With HSE06 hybrid DFT, we obtain for a Li_Mg-N_O pair in B1 magnesium oxide (charge -1, spin 1/2, about C4v symmetry, nucleus: Mg with 5 O at 2.06 to 2.11 Å and 1 N at 2.14 Å, 2.14 Å from the atom with the most spin) a ²⁵Mg quadrupolar coupling constant C_Q of 2.40 MHz, a nuclear quadrupole coupling asymmetry η of 0.00, a ∫(ρ↑ − ρ↓) dV over the atom's Voronoi cell of 0.049 electrons, a s-projected spin magnetization within the atom's PAW sphere of 0.005 electrons, a l = 1 component of the spin population in the atom's PAW sphere of 0.010 electrons and a N_d↑ − N_d↓ in the atom's PAW sphere of 0.006 electrons.

With r2SCAN on HSE06 geometries, we obtain for a B_Si-Mg_Si pair in 4H-silicon carbide (4H polytype, charge -1, spin 1, on the quasi-cubic site of Si and the quasi-cubic site of Si, about C1 symmetry, nucleus: Mg with 4 C at 2.08 to 2.16 Å, part of the defect, 2.16 Å from the atom with the most spin) (remark: the ground state is unsure) a ²⁵Mg quadrupolar coupling constant C_Q of -12.0 MHz and a ∫(ρ↑ − ρ↓) dV over the atom's Voronoi cell of 0.107 electrons.